Relaxed structures from a DFT study of CpH adsorbed on Al/Cu-terminated θ-CuAl2(101)

They can include metastable forms and reference structures, such as a clean host or a free molecule. Learned potentials proposed many of the starting structures, and made any amorphous part.

A slab (Al48C5Cu24H6), relaxed in rev-vdW-DF2 with the first 30 atoms held:
83
Lattice="12.0884 0 0 -3.0221 11.6434 0 0 0 22.5" pbc="T T F"
Al 3.979 2.763 6
Al 10.023 2.763 6
Al 0.957 6.644 6
Al 7.001 6.644 6
Al -2.065 10.525 6
Al 3.979 10.525 6
Cu 0 1.254 6.348
Cu 6.044 1.254 6.348
Cu 3.022 5.135 6.348
Cu 9.066 5.135 6.348
Cu 0 9.016 6.348
Cu 6.044 9.016 6.348
Al 0.957 3.626 6.696
Al 7.001 3.626 6.696
Al 3.979 7.507 6.696
Al 10.023 7.507 6.696
Al 0.957 11.388 6.696
Al 7.001 11.388 6.696
Al 2.065 1.235 7.896
Al 8.11 1.235 7.896
Al -0.957 5.116 7.896
Al 5.088 5.116 7.896
Al 2.065 8.997 7.896
Al 8.11 8.997 7.896
Cu 3.022 3.607 8.244
Cu 9.066 3.607 8.244
Cu 0 7.488 8.244
Cu 6.044 7.488 8.244
Cu 3.022 11.369 8.244
Cu 9.066 11.369 8.244
Al 5.079 2.082 8.618
Al 11.074 2.058 8.612
Al 2.041 5.955 8.581
Al 8.101 5.967 8.584
Al -0.976 9.843 8.582
Al 5.09 9.857 8.588
Al 0.95 3.555 9.727
Al 7.021 3.594 9.719
Al 10.044 7.441 9.746
Al 3.969 7.458 9.732
Al 0.954 11.323 9.757
Al 7.022 11.335 9.821
Cu 2.978 2.028 10.128
Cu -0.017 5.922 10.123
Cu 6.009 5.935 10.106
Cu 2.995 9.808 10.138
Cu 9.069 9.797 10.12
Cu 9.083 2.008 10.297
Al 7.079 8.188 10.435
Al 7.003 0.483 10.53
Al 3.932 4.41 10.468
Al 0.938 8.269 10.495
Al 0.798 0.561 10.623
Al 10.07 4.289 10.557
Al 5.003 2.039 11.649
Al 8.056 5.837 11.624
Al 5.05 9.601 11.567
Al -1.021 9.774 11.63
Al 2.017 5.91 11.651
Cu 3.012 0.435 12.02
Cu 0.088 4.349 12.007
Cu 5.956 4.37 11.955
Cu 9.124 8.122 12.017
Cu 2.998 8.195 12.027
Cu 8.998 0.233 12.131
Al 11.042 2.072 12.093
Al 7.692 2.712 12.242
Al 1.745 2.601 12.311
Al -1.327 6.377 12.327
Al 4.682 6.458 12.326
Al 7.705 10.097 12.265
Al 1.625 10.278 12.336
C 10.507 1.881 14.115
H 9.74 3.976 14.083
C 8.144 2.414 14.198
C 9.696 0.652 14.303
C 8.342 0.946 14.303
H 7.541 0.227 14.486
C 9.531 2.997 14.544
H 7.086 11.327 14.583
H 11.466 1.877 14.653
H 7.305 2.81 14.785
H 9.595 3.138 15.643

A slab (Al48C5Cu24H6), relaxed in rev-vdW-DF2 with the first 30 atoms held:
83
Lattice="12.0884 0 0 -3.0221 11.6434 0 0 0 22.5" pbc="T T F"
Al 3.979 2.763 6
Al 10.023 2.763 6
Al 0.957 6.644 6
Al 7.001 6.644 6
Al -2.065 10.525 6
Al 3.979 10.525 6
Cu 0 1.254 6.348
Cu 6.044 1.254 6.348
Cu 3.022 5.135 6.348
Cu 9.066 5.135 6.348
Cu 0 9.016 6.348
Cu 6.044 9.016 6.348
Al 0.957 3.626 6.696
Al 7.001 3.626 6.696
Al 3.979 7.507 6.696
Al 10.023 7.507 6.696
Al 0.957 11.388 6.696
Al 7.001 11.388 6.696
Al 2.065 1.235 7.896
Al 8.11 1.235 7.896
Al -0.957 5.116 7.896
Al 5.088 5.116 7.896
Al 2.065 8.997 7.896
Al 8.11 8.997 7.896
Cu 3.022 3.607 8.244
Cu 9.066 3.607 8.244
Cu 0 7.488 8.244
Cu 6.044 7.488 8.244
Cu 3.022 11.369 8.244
Cu 9.066 11.369 8.244
Al 5.108 2.116 8.606
Al 11.082 2.071 8.592
Al 8.069 5.947 8.599
Al 2.027 5.951 8.579
Al -0.986 9.843 8.582
Al 5.061 9.841 8.567
Al 0.945 3.559 9.743
Al 3.96 7.469 9.671
Al 10.026 7.452 9.726
Al 0.954 11.331 9.738
Al 7.019 11.3 9.706
Al 7.026 3.618 9.863
Cu 2.972 2.038 10.124
Cu -0.034 5.911 10.12
Cu 2.988 9.792 10.137
Cu 9.047 9.795 10.129
Cu 9.04 2.05 10.175
Cu 6.055 5.905 10.232
Al 7.056 0.391 10.469
Al 0.942 0.488 10.495
Al 3.911 4.407 10.473
Al 7.053 8.18 10.546
Al 0.924 8.274 10.49
Al 9.914 4.443 10.57
Al 5.001 1.909 11.527
Al 11.077 1.986 11.617
Al 5.043 9.664 11.639
Al 1.971 5.913 11.674
Al -1.015 9.778 11.654
Cu 9.131 0.311 11.944
Cu 2.999 0.428 12.022
Cu -0.006 4.308 12.012
Al 8.051 5.914 11.986
Cu 2.946 8.23 12.033
Cu 9.138 8.207 12.016
Cu 5.776 4.27 12.144
Al 7.628 2.347 12.22
Al 4.653 6.582 12.177
Al 1.625 2.508 12.334
Al -1.239 6.511 12.279
Al 1.641 10.321 12.336
Al 7.732 10.224 12.351
H 9.506 4.053 13.913
C 7.711 5.383 13.994
C 7.573 2.955 14.162
C 6.311 4.956 14.245
C 6.217 3.572 14.295
C 8.529 4.143 14.418
H 7.991 6.31 14.517
H 5.316 3.019 14.563
H 5.507 5.625 14.556
H 7.737 2.084 14.811
H 8.736 4.201 15.505

A slab (Al48C5Cu24H6), relaxed in rev-vdW-DF2 with the first 30 atoms held:
83
Lattice="12.0884 0 0 -3.0221 11.6434 0 0 0 22.5" pbc="T T F"
Al 3.979 2.763 6
Al 10.023 2.763 6
Al 0.957 6.644 6
Al 7.001 6.644 6
Al -2.065 10.525 6
Al 3.979 10.525 6
Cu 0 1.254 6.348
Cu 6.044 1.254 6.348
Cu 3.022 5.135 6.348
Cu 9.066 5.135 6.348
Cu 0 9.016 6.348
Cu 6.044 9.016 6.348
Al 0.957 3.626 6.696
Al 7.001 3.626 6.696
Al 3.979 7.507 6.696
Al 10.023 7.507 6.696
Al 0.957 11.388 6.696
Al 7.001 11.388 6.696
Al 2.065 1.235 7.896
Al 8.11 1.235 7.896
Al -0.957 5.116 7.896
Al 5.088 5.116 7.896
Al 2.065 8.997 7.896
Al 8.11 8.997 7.896
Cu 3.022 3.607 8.244
Cu 9.066 3.607 8.244
Cu 0 7.488 8.244
Cu 6.044 7.488 8.244
Cu 3.022 11.369 8.244
Cu 9.066 11.369 8.244
Al 5.075 2.079 8.584
Al 11.136 2.097 8.59
Al 2.022 5.949 8.595
Al 8.103 5.96 8.609
Al 5.068 9.84 8.59
Al -0.975 9.856 8.579
Al 3.982 7.439 9.742
Al 10.02 7.488 9.716
Al 7.001 11.342 9.745
Al 0.98 3.564 9.813
Al 7.014 3.559 9.761
Al 0.979 11.315 9.756
Cu 3.026 2.018 10.13
Cu 6.029 5.92 10.14
Cu 3.006 9.797 10.14
Cu 9.03 9.823 10.113
Cu 9.06 2.054 10.152
Cu -0.041 5.915 10.235
Al 1.006 0.445 10.459
Al 7.005 0.497 10.503
Al 4.013 4.341 10.503
Al 0.965 8.247 10.504
Al 6.947 8.299 10.476
Al 10.076 4.359 10.555
Al 11.134 1.95 11.577
Al 2.087 5.884 11.558
Al 8.059 5.911 11.618
Al 5.04 1.984 11.656
Al -1.036 9.724 11.652
Al 5.019 9.78 11.671
Cu 3.072 0.361 12.024
Cu 9.082 0.437 12.03
Cu 6.076 4.306 12.033
Cu 3.056 8.177 12.03
Cu 8.98 8.24 11.953
Cu 0.147 4.293 12.185
Al 1.673 2.361 12.293
Al 4.715 6.404 12.335
Al -1.395 6.571 12.302
Al 7.697 10.313 12.338
Al 7.684 2.495 12.351
Al 1.669 10.234 12.351
H 1.067 6.856 14.095
C 0.432 4.729 14.337
C -1.123 6.514 14.41
H 10.958 3.153 14.644
C -0.878 4.21 14.558
H 1.329 4.172 14.605
C 10.29 5.261 14.64
C 0.354 6.214 14.636
H 9.214 5.141 14.766
H -1.551 7.449 14.781
H 0.567 6.346 15.721

A slab (Al48C5Cu24H6), relaxed in rev-vdW-DF2 with the first 30 atoms held:
83
Lattice="12.0884 0 0 -3.0221 11.6434 0 0 0 22.5" pbc="T T F"
Al 3.979 2.763 6
Al 10.023 2.763 6
Al 0.957 6.644 6
Al 7.001 6.644 6
Al -2.065 10.525 6
Al 3.979 10.525 6
Cu 0 1.254 6.348
Cu 6.044 1.254 6.348
Cu 3.022 5.135 6.348
Cu 9.066 5.135 6.348
Cu 0 9.016 6.348
Cu 6.044 9.016 6.348
Al 0.957 3.626 6.696
Al 7.001 3.626 6.696
Al 3.979 7.507 6.696
Al 10.023 7.507 6.696
Al 0.957 11.388 6.696
Al 7.001 11.388 6.696
Al 2.065 1.235 7.896
Al 8.11 1.235 7.896
Al -0.957 5.116 7.896
Al 5.088 5.116 7.896
Al 2.065 8.997 7.896
Al 8.11 8.997 7.896
Cu 3.022 3.607 8.244
Cu 9.066 3.607 8.244
Cu 0 7.488 8.244
Cu 6.044 7.488 8.244
Cu 3.022 11.369 8.244
Cu 9.066 11.369 8.244
Al 5.085 2.082 8.6
Al 11.125 2.089 8.596
Al 2.035 5.941 8.586
Al 8.091 5.961 8.576
Al -0.987 9.854 8.573
Al 5.064 9.858 8.579
Al 3.984 7.459 9.741
Al 9.991 7.482 9.682
Al 0.976 11.306 9.71
Al 7.007 11.347 9.742
Al 7.039 3.571 9.762
Al 0.907 3.554 9.877
Cu 3.01 2.023 10.125
Cu 6.058 5.941 10.147
Cu -0.02 5.95 10.138
Cu 2.999 9.8 10.143
Cu 9.043 9.83 10.13
Cu 9.094 2.059 10.199
Al 4.082 4.401 10.433
Al 7 0.484 10.492
Al 0.941 8.302 10.489
Al 6.986 8.295 10.493
Al 0.904 0.571 10.556
Al 10.088 4.351 10.557
Al 2.111 5.962 11.523
Al 5.072 2.01 11.644
Al 8.131 5.916 11.628
Al -1.025 9.767 11.642
Al 5.012 9.744 11.676
Cu 3.09 0.384 11.938
Al 11.086 1.935 11.896
Cu 8.999 0.385 12.01
Cu 6.102 4.345 12.039
Cu 3.046 8.197 12.036
Cu 9.012 8.255 12.021
Cu 0.041 4.548 12.129
Al 2.349 3.133 12.21
Al -1.253 6.728 12.218
Al 7.724 2.541 12.335
Al 4.815 6.528 12.34
Al 7.709 10.347 12.325
Al 1.675 10.261 12.367
H 1.158 0.881 13.866
C 11.487 2.254 13.924
C 1.709 3.034 14.13
C -0.564 3.723 14.126
C 0.742 4.18 14.232
H 10.636 4.332 14.309
C 0.804 1.797 14.371
H 10.662 1.754 14.45
H 1.026 5.191 14.527
H 2.562 3.108 14.819
H 0.784 1.575 15.457

A slab (Al48C5Cu24H6), relaxed in rev-vdW-DF2 with the first 30 atoms held:
83
Lattice="12.0884 0 0 -3.0221 11.6434 0 0 0 22.5" pbc="T T F"
Al 3.979 2.763 6
Al 10.023 2.763 6
Al 0.957 6.644 6
Al 7.001 6.644 6
Al -2.065 10.525 6
Al 3.979 10.525 6
Cu 0 1.254 6.348
Cu 6.044 1.254 6.348
Cu 3.022 5.135 6.348
Cu 9.066 5.135 6.348
Cu 0 9.016 6.348
Cu 6.044 9.016 6.348
Al 0.957 3.626 6.696
Al 7.001 3.626 6.696
Al 3.979 7.507 6.696
Al 10.023 7.507 6.696
Al 0.957 11.388 6.696
Al 7.001 11.388 6.696
Al 2.065 1.235 7.896
Al 8.11 1.235 7.896
Al -0.957 5.116 7.896
Al 5.088 5.116 7.896
Al 2.065 8.997 7.896
Al 8.11 8.997 7.896
Cu 3.022 3.607 8.244
Cu 9.066 3.607 8.244
Cu 0 7.488 8.244
Cu 6.044 7.488 8.244
Cu 3.022 11.369 8.244
Cu 9.066 11.369 8.244
Al 5.068 2.078 8.593
Al 11.114 2.088 8.582
Al 2.066 5.961 8.588
Al 8.112 5.984 8.59
Al -0.995 9.838 8.593
Al 5.077 9.84 8.607
Al 7.001 3.583 9.746
Al 7.001 11.349 9.725
Al 0.977 3.552 9.753
Al 3.999 7.45 9.765
Al 10.036 7.459 9.823
Al 0.967 11.325 9.75
Cu 3.009 2.041 10.143
Cu 9.034 2.062 10.118
Cu 0.011 5.906 10.12
Cu 6.038 5.937 10.147
Cu 3.014 9.806 10.148
Cu 9.056 9.803 10.233
Al 0.965 0.493 10.512
Al 6.962 0.529 10.485
Al 10.063 4.349 10.468
Al 3.987 4.383 10.504
Al 0.984 8.236 10.518
Al 7.031 8.271 10.552
Al 11.064 1.991 11.641
Al 8.092 5.841 11.601
Al -0.945 9.782 11.6
Al 5.077 9.806 11.636
Al 5.034 2.025 11.671
Al 2.027 5.874 11.651
Cu 3.07 0.435 12.034
Cu 9.007 0.476 11.967
Cu 0.05 4.264 12.021
Cu 6.065 4.323 12.032
Cu 3.064 8.197 12.039
Cu 9.09 8.149 12.176
Al 7.709 2.558 12.339
Al -1.325 6.296 12.292
Al 1.703 10.3 12.339
Al 7.83 10.562 12.309
Al 1.688 2.508 12.353
Al 4.686 6.395 12.351
C 8.885 8.316 14.325
H 6.739 8.912 14.309
C 8.232 10.593 14.402
H -1.015 8.793 14.501
C -2.043 9.153 14.454
C -2.427 10.493 14.527
H 8.906 7.273 14.646
H -1.741 11.339 14.582
C 7.713 9.19 14.741
H 7.706 11.47 14.791
H 7.609 9.125 15.848
